DFT results

CdRb2O2(010) surface (Pbcn, orthorhombic), 9.5 Å film / r2SCAN / E_vac − E_VBM 3.0 eV
VRbCl6(010) surface (C2/m, monoclinic), 6.9 Å film / HSE06 / E_vac − E_VBM 8.0 eV
Al2InSc2N5(010) surface (Imm2, orthorhombic), 4.4 Å film / r2SCAN+D3(BJ)-ATM / E_vac − E_VBM 4.2 eV
MnSr2O3Cl(100) surface (P4/nmm, tetragonal), 3.9 Å film / HSE06 / E_vac − E_VBM 5.2 eV